DFT results

* ZnWO4 (space group P2/c), Cu substituting for Zn, 1 in 4: PBE total spin magnetic moment of the cell 0.999 μB, maximum local spin moment 0.617 μB
* M-type lutetium tantalate (space group C2/c, #15), substitutional calcium on the lutetium site, 1 in 4: PBE (remark: doubtful) total spin magnetic moment of the cell 0.873 μB, maximum local spin moment 0.074 μB
* trigonal ordered In<sub>0.5</sub>Ga<sub>0.5</sub>P (space group P3m1, #156), neutral indium vacancy, 36-atom cell: HSE06 (remark: doubtful) total spin magnetic moment of the cell 1 μB
* tetragonal ordered PbZr<sub>0.5</sub>Ti<sub>0.5</sub>O<sub>3</sub> (space group I4mm, #107), substitutional bismuth on the lead site, 12.5% Bi: PBE (remark: doubtful: the moment doesn't fit the electron count, so bands are partly filled on this k-mesh) total spin magnetic moment of the cell 0.703 μB, maximum local spin moment 0.261 μB
* HfTi3O8 (space group C222), N substituting for O (site 1 of 3), 1 in 24: PBEsol total spin magnetic moment of the cell 1 μB, maximum local spin moment 0.474 μB
* BiSbSe<sub>2</sub>Te, substitutional chlorine on the selenium site (next to 1 Bi and 2 Sb) in a sheet, 1 in 8: RPBE+D3 (remark: doubtful) total spin magnetic moment of the cell 0.388 μB, maximum local spin moment 0.021 μB
* pyrite-type magnesium ditelluride (space group Pa-3, #205), substitutional arsenic on the tellurium site, 1 in 16: r²SCAN (remark: doubtful) total spin magnetic moment of the cell 0.394 μB, maximum local spin moment 0.080 μB
* rhombohedral LaO<sub>6</sub>RuSc<sub>2</sub> (space group R3, #146), substitutional aluminum on the ruthenium site, 1 in 4: r²SCAN total spin magnetic moment of the cell 3 μB, maximum local spin moment 0.619 μB